Calculated properties

SrCoAsO₅H (P2₁2₁2₁) by r²SCAN+U and HSE06 => elastic constant (C44) 37.2 GPa, elastic constant (C55) 40.3 GPa, elastic constant (C66) 50.4 GPa
Sr₃Ba₃Sb₄As₂ (P6̄2m) by r²SCAN+rVV10 and r²SCAN => elastic constant (C11) 59.5 GPa, elastic constant (C12) 28.3 GPa, elastic constant (C13) 21.6 GPa, elastic constant (C33) 58.6 GPa, elastic constant (C44) 23.1 GPa
Gd3ScO6 (Cmc21) by r²SCAN and HSE06 => elastic constant (C11) 229 GPa, elastic constant (C12) 92.7 GPa, elastic constant (C13) 83.4 GPa, elastic constant (C22) 251 GPa, elastic constant (C23) 69.0 GPa, elastic constant (C33) 310 GPa
Li₈N₂Se (I4₁md) by DFT (r2SCAN) => elastic constant (C11) 114 GPa, elastic constant (C12) 19.7 GPa, elastic constant (C13) 26.2 GPa, elastic constant (C33) 103 GPa, elastic constant (C44) 36.0 GPa, elastic constant (C66) 33.9 GPa
SiTe (C2) by r²SCAN+rVV10 and r²SCAN => elastic constant (C11) 32.9 GPa, elastic constant (C12) 12.5 GPa, elastic constant (C13) 14.6 GPa, elastic constant (C22) 89.5 GPa, elastic constant (C23) 2.7 GPa, elastic constant (C33) 25.4 GPa
InMg₂BiO₆ (R3) by DFT (r2SCAN) => elastic constant (C15) 0.7 GPa
TaAg₃Se₂S₂ (Cmm2) by r²SCAN+rVV10 and r²SCAN => elastic constant (C44) 6.0 GPa, elastic constant (C55) 5.4 GPa, elastic constant (C66) 20.8 GPa
Si₂BP (I4̄2d) by DFT (r2SCAN) => elastic constant (C11) 235 GPa, elastic constant (C12) 71.9 GPa, elastic constant (C13) 71.3 GPa, elastic constant (C33) 233 GPa, elastic constant (C44) 125 GPa, elastic constant (C66) 126 GPa
Zn₂Sr₂O₂TeSe (P3m1) by DFT (r2SCAN) => elastic constant (C11) 107 GPa, elastic constant (C12) 47.5 GPa, elastic constant (C13) 32.3 GPa, elastic constant (C33) 80.7 GPa, elastic constant (C44) 27.3 GPa, elastic constant (C14) 1.5 GPa
ordered CdTe₀.₂₅Se₀.₇₅ (Pmm2) by r²SCAN+rVV10 and r²SCAN => elastic constant (C44) 20.7 GPa, elastic constant (C55) 20.6 GPa, elastic constant (C66) 8.0 GPa
Ta2Ir2GaSb (I-42d) by DFT (r2SCAN) => elastic constant (C11) 293 GPa, elastic constant (C12) 158 GPa, elastic constant (C13) 158 GPa, elastic constant (C33) 290 GPa, elastic constant (C44) 94.6 GPa, elastic constant (C66) 96.2 GPa
GaInAg₂Te₂Se₂ (C2) by r²SCAN+rVV10 and r²SCAN => elastic constant (C11) 77.8 GPa, elastic constant (C12) 44.6 GPa, elastic constant (C13) 32.2 GPa, elastic constant (C22) 59.7 GPa, elastic constant (C23) 45.1 GPa, elastic constant (C33) 74.4 GPa
WOF3 (P212121) by r²SCAN+U and HSE06 => elastic constant (C44) 35.7 GPa, elastic constant (C55) 40.4 GPa, elastic constant (C66) 24.0 GPa
MgCO₃ (P321) by DFT (r2SCAN) => elastic constant (C11) 256 GPa, elastic constant (C12) 75.5 GPa, elastic constant (C13) 56.9 GPa, elastic constant (C33) 172 GPa, elastic constant (C44) 32.7 GPa, elastic constant (C14) 17.1 GPa
ordered Ga₀.₁₂₅Al₀.₈₇₅N (Cm) by DFT (r2SCAN) => elastic constant (C46) -0.8 GPa
Ba₂NbO₉P₂F (P2₁) by DFT (r2SCAN) => elastic constant (C46) -1.0 GPa
InGe2NbO8 (I-4m2) by DFT (r2SCAN) => elastic constant (C11) 366 GPa, elastic constant (C12) 94.9 GPa, elastic constant (C13) 149 GPa, elastic constant (C33) 445 GPa, elastic constant (C44) 76.4 GPa, elastic constant (C66) 41.6 GPa
CaP (P6̄m2) by DFT (r2SCAN) => elastic constant (C11) 112 GPa, elastic constant (C12) 46.8 GPa, elastic constant (C13) 13.4 GPa, elastic constant (C33) 111 GPa, elastic constant (C44) 28.5 GPa
Nb₃TeI₇ (P3m1) by r²SCAN+rVV10 and r²SCAN => elastic constant (C11) 89.2 GPa, elastic constant (C12) 23.5 GPa, elastic constant (C13) 8.1 GPa, elastic constant (C33) 32.2 GPa, elastic constant (C44) 8.5 GPa, elastic constant (C14) 1.5 GPa
Ge₄SiS₆ (Cc) by r²SCAN+rVV10 and r²SCAN => elastic constant (C44) 6.3 GPa, elastic constant (C55) 10.5 GPa, elastic constant (C66) 5.2 GPa, elastic constant (C15) -3.5 GPa, elastic constant (C25) -0.7 GPa, elastic constant (C35) -7.1 GPa
SnAu₂BaSe₄ (I222) by r²SCAN+rVV10 and r²SCAN => elastic constant (C11) 68.2 GPa, elastic constant (C12) 33.3 GPa, elastic constant (C13) 19.4 GPa, elastic constant (C22) 36.8 GPa, elastic constant (C23) 24.1 GPa, elastic constant (C33) 42.3 GPa
VAg₃S₄ (P4̄3m) by r²SCAN+rVV10 and r²SCAN => elastic constant (C11) 52.9 GPa, elastic constant (C12) 14.2 GPa, elastic constant (C44) 5.0 GPa
CaO₃ (Aea2) by DFT (r2SCAN) => elastic constant (C11) 97.2 GPa, elastic constant (C12) 82.2 GPa, elastic constant (C13) 54.8 GPa, elastic constant (C22) 128 GPa, elastic constant (C23) 67.5 GPa, elastic constant (C33) 114 GPa
PdCaSeO₆ (P312) by DFT (r2SCAN) => elastic constant (C11) 272 GPa, elastic constant (C12) 124 GPa, elastic constant (C13) 65.2 GPa, elastic constant (C33) 135 GPa, elastic constant (C44) 49.7 GPa, elastic constant (C15) -12.2 GPa
Al₅Sb₃Te₃ (Pmm2) by r²SCAN+rVV10 and r²SCAN => elastic constant (C44) 27.3 GPa, elastic constant (C55) 31.6 GPa, elastic constant (C66) 11.8 GPa
SnCu₂BaS₄ (C2) by DFT (r2SCAN) => elastic constant (C44) 18.3 GPa, elastic constant (C55) 12.3 GPa, elastic constant (C66) 26.4 GPa, elastic constant (C15) -1.6 GPa, elastic constant (C25) -4.5 GPa, elastic constant (C35) -0.2 GPa
Ca2Nb2O7 (Cmc21) by DFT (r2SCAN) => elastic constant (C44) 22.5 GPa, elastic constant (C55) 88.9 GPa, elastic constant (C66) 68.2 GPa
Ga₂Ca₂O₅ (Ima2) by DFT (r2SCAN) => elastic constant (C11) 214 GPa, elastic constant (C12) 125 GPa, elastic constant (C13) 97.6 GPa, elastic constant (C22) 253 GPa, elastic constant (C23) 75.5 GPa, elastic constant (C33) 246 GPa
KP (P2₁2₁2₁) by r²SCAN+rVV10 and r²SCAN => elastic constant (C44) 8.6 GPa, elastic constant (C55) 19.2 GPa, elastic constant (C66) 6.1 GPa
YScGe2O7 (C2) by DFT (r2SCAN) => elastic constant (C11) 264 GPa, elastic constant (C12) 98.8 GPa, elastic constant (C13) 113 GPa, elastic constant (C22) 175 GPa, elastic constant (C23) 109 GPa, elastic constant (C33) 205 GPa
RbZn₂BO₃Cl₂ (R32) by DFT (r2SCAN) => elastic constant (C11) 94.3 GPa, elastic constant (C12) 39.1 GPa, elastic constant (C13) 20.7 GPa, elastic constant (C33) 28.8 GPa, elastic constant (C44) 7.0 GPa, elastic constant (C14) 3.9 GPa
MgAg₂GeTe₄ (I4̄2m) by r²SCAN+rVV10 and r²SCAN => elastic constant (C11) 56.2 GPa, elastic constant (C12) 40.7 GPa, elastic constant (C13) 39.4 GPa, elastic constant (C33) 55.2 GPa, elastic constant (C44) 17.7 GPa, elastic constant (C66) 18.6 GPa